DFT results

- molybdenum dinitride (MoN$_{2}$) [P$\bar{6}$m2, hexagonal], carbon interstitial defect: DFT (r2SCAN) (remark: with the framework broken) binding energy of one added C atom -6.15 eV